Calculated properties

Formula & Space group & System & Method & Remark & ΔE$_{sub}$ [eV] \\
\hline
tetragonal perovskite potassium niobium oxide & - & selenium-on-oxygen substitution (SeO) (next to 2 Nb), 1 of 24 replaced & DFT-r2SCAN & - & 5.5 \\
Be1 Hg3 Te6 Zn2 & Cm & chlorine-on-tellurium substitution (ClTe) (next to 1 Hg and 3 Zn), 1 of 18 replaced & DFT-r2SCAN & doubtful & 0.1 \\
Al9 Ba1 Ni2 & P6/mmm & zinc-on-nickel substitution (ZnNi), 1 of 4 replaced & LAK & doubtful: it includes the strain energy of another functional's geometry & 2.9 \\
Bi1 Ga1 Ni5 & P4/mmm & indium-on-bismuth substitution (InBi), 1 of 4 replaced & DFT-HSE06 & - & 0.2 \\
H3 N1 O6 Sr2 & P-62m & calcium-on-strontium substitution (CaSr), 1 of 4 replaced & DFT-HSE06 & doubtful: it includes the strain energy of another functional's geometry & 0.2 \\
SiN2 & Pa-3 & Au substituting for Si, 1 in 8 & DFT-PBEsol & - & 7.8 \\
Ir1 Sb1 Te1 & P2$_1$3 & lead-on-antimony substitution (PbSb), 1 of 8 replaced & DFT-PBEsol & - & 1.3 \\
C38-type manganese aluminum germanide & - & antimony-on-aluminum substitution (SbAl), 1 of 8 replaced & DFT-r2SCAN & - & 1.7 \\
VIr3 & Pm-3m & Nb substituting for V, 1 in 8 & DFT-HSE06 & - & -0.6 \\
gamma-TiAl & P4/mmm & Zr substituting for Ti, 1 in 16 & DFT-HSE06 & - & 0.1 \\
Ca2Au3InGa4 & P-4m2 & Zn substituting for In, 1 in 4 & DFT-r2SCAN & - & 0.1 \\
Ca1 P2 Pd4 & P4$_2$/mnm & scandium-on-calcium substitution (ScCa), 1 of 4 replaced & r2SCAN+SOC & - & 0.1 \\
Fe1 Pd9 Ti2 & P4/mmm & niobium-on-titanium substitution (NbTi), 1 of 8 replaced & PET-OMat-S (machine-learned potential) & - & 0.9 \\
BeHgS2 & I-42d & Zn substituting for Be, 1 in 8 & DFT-r2SCAN & - & 0.5 \\
In3 Pd2 & P-3m1 & hafnium-on-palladium substitution (HfPd), 1 of 12 replaced & DFT-r2SCAN & doubtful & 2.1 \\
Ba2 Ga6 Ir1 Ru1 & Fm-3m & gold-on-ruthenium substitution (AuRu), 1 of 4 replaced & DFT-PBEsol & doubtful & 0.7 \\